When a neutral Si-on-Sn antisite in Sn2GeSi3N8 (Imm2) (28-atom cell) is calculated with PBE, the mean radial shift ⟨Δr⟩ of the defect's first neighbours (negative if inward) is -0.172 angstrom and the largest host-atom relaxation distance is 0.185 angstrom.
When a neutral Va_S center (next to 2 Hf and 1 Zr) in Hf2ZrTiS8 (P2/m) (24-atom cell) is calculated with PBE+D3(BJ), the mean radial shift ⟨Δr⟩ of the defect's first neighbours (negative if inward) is 0.049 angstrom and the largest host-atom relaxation distance is 0.083 angstrom.
When a neutral Hf vacancy (site 3 of 3) in Hf5ZrN6 (P2/m) (24-atom cell) is calculated with PBEsol, the mean radial shift ⟨Δr⟩ of the defect's first neighbours (negative if inward) is 0.096 angstrom and the largest host-atom relaxation distance is 0.102 angstrom.
We ran PBEsol on a neutral Ga vacancy (site 1 of 2) in InGaN2 (P3m1) (32-atom cell) and found that its mean radial shift ⟨Δr⟩ of the defect's first neighbours (negative if inward) is 0.248 angstrom and its largest host-atom relaxation distance is 0.264 angstrom.